First-principles data

According to r2SCAN, Ag on Ti's site in rutile TiO2 (P42/mnm) (charge -3) (remark: such values missed their lab check, which had only other elements) has an initial-state EB(defective) − EB(pristine) for Ti 2p, averaged over 2 atoms 2.9 Å from the defect center of -0.40 eV, an initial-state EB(defective) − EB(pristine) for Ti 2p, averaged over 4 atoms 3.5 Å from the defect center of -0.38 eV and an initial-state EB(defective) − EB(pristine) for Ti 2p, averaged over 2 atoms 3.6 Å from the defect center of -0.26 eV.

At the optB88-vdW//rev-vdW-DF2 level, CH₃C(CH₂)N* on Si-terminated CoSi₂(111) precovered with 16.1 Si*/nm² (cell cross-section 1.12 nm^2) (remark: the same calculation in rev-vdW-DF2 missed its lab check on clean surfaces) shows an E_form (ref. CH₄(g), NH₃(g), H₂(g)) of 2.41 eV and a ΔE_ads relative to the clean surface (positive = weaker adsorption) of 0.31 eV.